Computed values

compound & case & functional & remark & result \\
\hline
amorphous In-Ga-Zn oxide (In:Ga:Zn = 1:1:4) & Ga atom (bonded to 4 O; 2.84 Å from the defect) at an O vacancy (charge +2; the missing O was bonded to 1 In, 1 Ga and 1 Zn; nearest metals In at 2.2 Å, Zn at 2.3 Å, Ga at 2.8 Å, Zn at 3.1 Å and Zn at 3.4 Å) & LAK on r2SCAN geometries & such values missed their lab check; a learned potential made the glass & quadrupole coupling C_Q of ⁷¹Ga 24.6 MHz \\
In-Ga-Zn oxide (amorphous, 2:2:1 metal atomic ratio) & Ga atom (neighbours O at 1.83, 1.89, 1.95 and 2.01 Å; H at 1.82 Å; nearest metal In at 3.03 Å; 1.82 Å from the defect) at interstitial H (charge -1; as H on metal; nearest metals Ga at 1.8 Å, In at 1.9 Å, Ga at 2.8 Å, In at 3.1 Å and In at 3.3 Å) & r2SCAN meta-GGA & such values missed their lab check; a learned potential made the glass; usually not the lowest form at this charge & quadrupole coupling C_Q of ⁷¹Ga 10.8 MHz; field-gradient asymmetry η 0.73 \\
amorphous InGaZnO$_{4}$ quenched at 3 K/ps & Ga atom (bonded to 5 O; 2.96 Å from the defect) at an O vacancy (charge +2; the missing O was bonded to 3 In; nearest metals In at 1.9 Å, In at 2.3 Å, In at 2.3 Å, Ga at 3.0 Å and Ga at 3.5 Å) & LAK on r2SCAN geometries & such values missed their lab check; a learned potential made the glass & quadrupole coupling C_Q of ⁷¹Ga 10.6 MHz \\
amorphous indium gallium oxide with an atomic In:Ga ratio of 1:2 & Ga atom (neighbours O at 1.87, 1.97, 2.03 and 2.10 Å; H at 1.55 Å; nearest metal Ga at 2.78 Å; 1.55 Å from the defect) at interstitial H (charge -1; as H on metal; nearest metals Ga at 1.5 Å, Ga at 2.2 Å, Ga at 2.8 Å, Ga at 3.1 Å and Ga at 3.7 Å) & r2SCAN meta-GGA & such values missed their lab check; a learned potential made the glass; usually not the lowest form at this charge; includes a lasting rearrangement of the glass & quadrupole coupling C_Q of ⁷¹Ga -29.7 MHz; field-gradient asymmetry η 0.23 \\
amorphous Ga$_{2}$O$_{3}$ & Ga atom (with a share of the trapped electrons; neighbours O at 1.97, 1.99, 1.99, 2.11 and 2.24 Å; nearest metal Ga at 2.67 Å; 1.61 Å from the defect) at an O vacancy (charge 0; the missing O was bonded to 3 Ga; nearest metals Ga at 1.5 Å, Ga at 1.6 Å, Ga at 2.2 Å, Ga at 3.4 Å and Ga at 3.5 Å) & r2SCAN meta-GGA & such values missed their lab check; a learned potential made the glass; the sign means little, as η is near 1 & quadrupole coupling C_Q of ⁷¹Ga -11.4 MHz; field-gradient asymmetry η 0.93 \\
amorphous indium gallium oxide with an atomic In:Ga ratio of 1:5 & Ga atom (bonded to 4 O; 2.92 Å from the defect) at an O vacancy holding one H (charge +1; as H on metal; the missing O was bonded to 3 Ga; nearest metals Ga at 2.0 Å, Ga at 2.2 Å, Ga at 2.7 Å, Ga at 3.0 Å and Ga at 3.3 Å) & LAK on r2SCAN geometries & such values missed their lab check; a learned potential made the glass; includes a lasting rearrangement of the glass & quadrupole coupling C_Q of ⁷¹Ga 15.2 MHz \\
In-Ga-Zn oxide (amorphous, 1:3:2 metal atomic ratio) & Ga atom (bonded to 4 O; 2.66 Å from the defect) at an O vacancy holding one H (charge +1; as H on metal; the missing O was bonded to 1 In, 1 Ga and 1 Zn; nearest metals Zn at 1.8 Å, In at 2.2 Å, Ga at 2.7 Å, Zn at 3.3 Å and Zn at 3.7 Å) & LAK on r2SCAN geometries & such values missed their lab check; a learned potential made the glass & quadrupole coupling C_Q of ⁷¹Ga 18.8 MHz \\
In-Ga-Zn oxide (amorphous, 10:1:1 metal atomic ratio) & Ga atom (bonded to 4 O at 1.80 to 1.88 Å) (the lower in coupling of 2 such), defect-free, quenched sample 4 & r2SCAN with semicore states & such values missed their lab check; a learned potential made the glass & quadrupole coupling C_Q of ⁷¹Ga -14.9 MHz \\
In-Ga-Zn oxide (amorphous, 4:1:1 metal atomic ratio) & Ga atom (with a share of the trapped electrons; neighbours O at 1.84, 1.89 and 1.97 Å; nearest metal In at 2.71 Å; 2.24 Å from the defect) at an O vacancy holding one H (charge -1; as H on metal; the missing O was bonded to 2 In and 2 Ga; nearest metals Ga at 1.8 Å, Ga at 2.2 Å, In at 2.3 Å, In at 2.3 Å and Ga at 3.4 Å) & r2SCAN meta-GGA & such values missed their lab check; a learned potential made the glass; the structure isn't a minimum in HSE06; it may ionize in a larger cell; metals trap two of the electrons, and in HSE06 such forms are almost never as stable as charge +1 & quadrupole coupling C_Q of ⁷¹Ga -27.6 MHz; field-gradient asymmetry η 0.61 \\
amorphous gallium zinc oxide with an atomic Ga:Zn ratio of 2:1 & Ga atom (with a share of the trapped electrons; neighbours O at 1.94, 1.95 and 2.05 Å; nearest metal Zn at 2.42 Å; 4.25 Å from the defect) at interstitial H (charge -1; as a hydroxyl; nearest metals Zn at 2.6 Å, Zn at 2.6 Å, Zn at 2.6 Å, Zn at 2.7 Å and Zn at 2.7 Å) & LAK on r2SCAN geometries & such values missed their lab check; a learned potential made the glass; metals trap two of the electrons, and in HSE06 such forms are almost never as stable as charge +1; includes a lasting rearrangement of the glass & quadrupole coupling C_Q of ⁷¹Ga -27.9 MHz; field-gradient asymmetry η 0.40 \\
amorphous gallium zinc oxide with an atomic Ga:Zn ratio of 5:1 & Ga atom (bonded to 5 O; 3.98 Å from the defect) at interstitial H (charge -1; as a hydroxyl; nearest metals Ga at 2.4 Å, Ga at 2.4 Å, Zn at 2.9 Å, Ga at 2.9 Å and Ga at 3.3 Å) & r2SCAN meta-GGA & such values missed their lab check; a learned potential made the glass; metals trap two of the electrons, and in HSE06 such forms are almost never as stable as charge +1 & quadrupole coupling C_Q of ⁷¹Ga -17.1 MHz; field-gradient asymmetry η 0.59 \\
amorphous gallium zinc oxide with an atomic Ga:Zn ratio of 1:1 & Ga atom (bonded to 4 O; 3.84 Å from the defect) at an O vacancy holding one H (charge +1; as H on metal; the missing O was bonded to 3 Ga; nearest metals Ga at 1.7 Å, Ga at 2.0 Å, Ga at 2.7 Å, Zn at 3.2 Å and Zn at 3.2 Å) & r2SCAN meta-GGA & such values missed their lab check; a learned potential made the glass & quadrupole coupling C_Q of ⁷¹Ga 18.6 MHz; field-gradient asymmetry η 0.80 \\
amorphous gallium zinc oxide with an atomic Ga:Zn ratio of 1:2 & Ga atom (bonded to 5 O at 1.89 to 2.12 Å), defect-free, quenched sample 1 & LAK on r2SCAN geometries & such values missed their lab check; a learned potential made the glass & quadrupole coupling C_Q of ⁷¹Ga -23.8 MHz \\
amorphous indium gallium oxide with an atomic In:Ga ratio of 1:1 & Ga atom (bonded to 4 O at 1.83 to 1.86 Å), defect-free, quenched sample 1 & r2SCAN with semicore states & such values missed their lab check; a learned potential made the glass; the sign means little, as η is near 1 & quadrupole coupling C_Q of ⁷¹Ga 18.6 MHz \\
In-Ga-Zn oxide (amorphous, 1:2:1 metal atomic ratio) & Ga atom (bonded to 4 O; 3.03 Å from the defect) at interstitial H (charge -1; as H on metal; nearest metals Zn at 1.8 Å, In at 1.9 Å, Zn at 2.8 Å, Ga at 3.0 Å and Zn at 3.2 Å) & r2SCAN meta-GGA & such values missed their lab check; a learned potential made the glass; usually not the lowest form at this charge; includes a lasting rearrangement of the glass & quadrupole coupling C_Q of ⁷¹Ga 38.1 MHz; field-gradient asymmetry η 0.39 \\
In-Ga-Zn oxide (amorphous, 3:1:2 metal atomic ratio) & Ga atom (bonded to 4 O at 1.81 to 1.91 Å), defect-free, quenched sample 7 & LAK on r2SCAN geometries & such values missed their lab check; a learned potential made the glass & quadrupole coupling C_Q of ⁷¹Ga 24.6 MHz \\
amorphous In-Ga-Zn oxide (In:Ga:Zn = 2:3:1) & Ga atom (bonded to 4 O; 3.03 Å from the defect) at interstitial H (charge -1; as a hydroxyl; nearest metals Ga at 2.5 Å, In at 2.5 Å, Ga at 2.6 Å, Ga at 3.0 Å and Ga at 3.0 Å) & LAK on r2SCAN geometries & such values missed their lab check; a learned potential made the glass; it may ionize in a larger cell; metals trap two of the electrons, and in HSE06 such forms are almost never as stable as charge +1 & quadrupole coupling C_Q of ⁷¹Ga -9.3 MHz \\
In-Ga-Zn oxide (amorphous, 4:2:3 metal atomic ratio) & Ga atom (with a share of the trapped electrons; neighbours O at 1.89, 1.91 and 1.91 Å; nearest metal Zn at 2.71 Å; 1.69 Å from the defect) at an O vacancy (charge 0; the missing O was bonded to 1 In, 1 Ga and 2 Zn; nearest metals Ga at 1.7 Å, Zn at 1.9 Å, Zn at 2.0 Å, In at 2.9 Å and Ga at 3.2 Å) & LAK on r2SCAN geometries & such values missed their lab check; a learned potential made the glass & quadrupole coupling C_Q of ⁷¹Ga -13.4 MHz; field-gradient asymmetry η 0.72 \\
In-Ga-Zn oxide (amorphous, 1:4:1 metal atomic ratio) & Ga atom (bonded to 4 O at 1.81 to 1.89 Å) (the lower in coupling of 2 such), defect-free, quenched sample 2 & r2SCAN meta-GGA & such values missed their lab check; a learned potential made the glass & quadrupole coupling C_Q of ⁷¹Ga -13.9 MHz; field-gradient asymmetry η 0.43 \\